Computed values

1. La₂NaSe₄Tl in P2/m: PBE0 calculated band gap 2.73 eV
2. AgCu₇ in Fm3̄m: LDA average DOS within approximately ±0.2 eV of the Fermi level 0.321 states/eV per atom
3. Al₉NiRu₂Ti₄ in P4mm, +2% strain applied along the [001] axis: GGA-PBEsol atomic volume 14.7 Å^3/atom
4. C₂₀H₁₄N₂S₆ in P2₁/c, at 4.5 GPa: rVV10 calculated minimum direct band gap 0.392 eV
5. Cu6TaVTe8 in P-4m2, +2% biaxial strain in the (110) plane: r²SCAN calculated minimum direct band gap 0.983 eV
6. AgAl₃Ni₄ in P4/mmm: MS-B86bl (remark: doubtful: it includes the strain energy of another functional's geometry) E_f -0.47 eV per atom
7. AgCsSe₂Zn in Cmme, lattice parameters set to CsAuZnSe₂ values: GGA-PBEsol electron band mass 0.24 m₀
8. Al₄CN₂Se in I4̄2m: GGA-PBEsol elastic constant C33 184.4 GPa, elastic constant C44 118.0 GPa, VRH Poisson's ratio 0.254, polycrystalline P-wave velocity 8.461 km/s, polycrystalline shear wave velocity 4.862 km/s, θD from the mean sound velocity 681.0 K
9. AuLi₈ in I4/mmm: PET-MAD-S 1.6 (machine-learned potential) lowest q = 0 optical phonon frequency ν_opt (minus sign if imaginary) 108.1 cm-1
10. Ti5Zn2Al in I4/mmm: PET-MAD-S 1.6 (machine-learned potential) lowest q = 0 optical phonon frequency ν_opt (minus sign if imaginary) 140.1 cm-1
11. CrNbO3 in R-3c: GGA-PBEsol average DOS within approximately ±0.2 eV of the Fermi level 0.624 states/eV per atom, near-EF spin polarization 50.03 %, maximum spin magnetic moment on a single atom 3.471 μ_B
12. Bi₂GaIn in I4̄2d, biaxially strained by +3.6% in the (001) plane: r²SCAN ε⊥ (normal to the (001) plane) -4.010 %
13. CoMnZn₂ in I4/mmm, at 3 GPa: r²SCAN magnetization M 1.24 μB per atom
14. BiCa₂O₆Os in R3̄, biaxially strained by -3% in the (0001) plane: GGA-PBEsol magnetization M 0.29 μB per atom
15. HfNi₃P₄PdTi₂ in Pm, at 6 GPa: GGA-PBEsol atomic volume 13.5 Å^3/atom
16. Al₅CoRh₂W₂ in P1, P1 ordered phase: r²SCAN atomic volume 13.8 Å^3/atom